r²SCAN with semicore states predicts that an O atom (bonded to 1 In and 2 Ga at 1.80 to 2.17 Å) in reduced-density amorphous InGaZnO4 (ρ = 5.53 g cm⁻³) (melt-quench model no. 5, without defects) (remark: such values missed their lab check; a learned potential made the glass) has a quadrupole coupling C_Q of ¹⁷O of 5.19 MHz.